Simulation summary

Calculations on interstitial hydrogen near the interface of amorphous SiO2 on (010) β-Ga2O3 (distance to interface 1 = 3.4 Å, in a-SiO2, CN(O) = 1 at q = +1, CN(Si) = 1 at q = -1) with TASK (remark: one site in one model; one charge is only metastable; its depth differs with its charge; the same calculation in HSE06 missed its lab check) yield an ε(+1/0) above the β-Ga2O3 valence band maximum of 4.85 eV.
Calculations on an interfacial O-vacancy–NH complex at the amorphous Al2O3/β-Ga2O3(-201) interface (a-Al2O3 side of interface 1, d = 1.1 Å) with HISS (remark: one site in one model; a metastable level in HSE06; the passivant doesn't stay bonded at the defect; the same calculation in HSE06 missed its lab check) yield an ε(+1/0) above the β-Ga2O3 valence band maximum of 2.18 eV.